single K adatom on a free-standing pristine GaSe monolayer, in its adsorbed configuration by r²SCAN+rVV10 (remark: the spin state depends on the k-mesh) -> Hirshfeld atomic spin moment, K 0.03 Bohr magnetons, total spin moment of the cell 1 Bohr magnetons